First-principles data

Cu9AlIn2 intermetallic in No. 71 | vdW-DF3-opt2 (remark: doubtful: it includes the strain energy of another functional's geometry) | mixing energy relative to Cu3Al and Cu3In in the Fm-3m structure -2.168 meV/atom